## splitting of adsorbed TaF$_4$ into adsorbed TaF$_3$ and one fluorine adatom on the nitrogen-terminated (10-11) plane of epsilon-phase TaN
r²SCAN+rVV10//rev-vdW-DF2 results
remark: the same calculation in rev-vdW-DF2 missed its lab check
forward activation barrier from the adsorbed reactant: 0.51 eV

## reaction Ti(CH3NCH2)(N(CH3)2)Cl2* → Ti(N(CH3)2)Cl2* + CH3NCH2* on Al-terminated γ-TiAl(110)
RPBE//rev-vdW-DF2 results
forward activation barrier from the adsorbed reactant: 0.53 eV